Calculations on a nanosheet of WTe₂ (in-plane uniaxial ε = +0.8%, ⊥ shortest lattice translation) with DFT-PBEsol yield an average nearest-neighbor distance of 2.708 Å, a thickness d from the bottommost to the topmost atom of 3.612 Å, a smallest first-neighbour distance of tungsten of 2.708 Å, a maximum distance from W to its first-shell neighbors of 2.714 Å and a resulting in-plane strain in the transverse direction of -0.114 %.
Calculations on InAg₂ in Pmm2, orthorhombic (ε_biax = +2.4% in the (100) plane, all other strains zero) with DFT-PBE yield an average nearest-neighbor distance of 2.988 Å, a smallest first-neighbour distance of indium of 3.000 Å and a maximum distance from In to its first-shell neighbors of 3.705 Å.